At the DFT-HSE06 level, N_{O} (next to 2 Al, 1 Mg and 1 Zn) in ordered Mg0.5Zn0.5Al2O4 (R3m) (1 out of 16) shows a computed HOMO-LUMO gap of 2.134 eV, a total spin magnetic moment of the cell of 1 μ_B and a maximum site-projected spin moment of 0.491 μ_B.